Calculated properties

bond scission (CH3)2NNH2(a) → CH3N(CH2)NH2(a) + H(a) on Ru(0001) with an ethylbenzene adlayer of 1.3 molecules/nm², 1.59 nm² cell, PhEt: ethylbenzene
functional: harmonic transition-state theory on r²SCAN+rVV10//rev-vdW-DF2
remark: the same calculation in rev-vdW-DF2 missed its lab check on clean surfaces' barriers; any barrier to entering the layer is left out; may be too fast, as any rise to the separated fragments isn't counted
log₁₀ of the reaction probability per gas-surface collision at 300 °C, without blocking by the layer: 0.0

splitting of adsorbed H2 into 2 adsorbed hydrogen atoms on the molybdenum (110) surface carrying 4.5 N(CH3)2 species per square nanometer, 1.12 nm² cell
functional: harmonic transition-state theory on RPBE//rev-vdW-DF2
remark: the layer rearranges into a higher form than its reference, and a lower one may exist; any barrier to entering the layer is left out; no saddle, as the path falls straight to the products
log₁₀ of the reaction probability per gas-surface collision at 300 °C, without blocking by the layer: -3.9

elementary step CH3OH* → CH2OH* + H* on Rh(111) precovered with 1.9 cyclopentadienyl groups per nm², 1.57 nm² cell
functional: harmonic transition-state theory on r²SCAN+rVV10//rev-vdW-DF2
remark: the same calculation in rev-vdW-DF2 missed its lab check on clean surfaces' barriers; any barrier to entering the layer is left out; the slab's lower magnetic state isn't used
log₁₀ of the reaction probability per gas-surface collision at 300 °C, without blocking by the layer: -2.3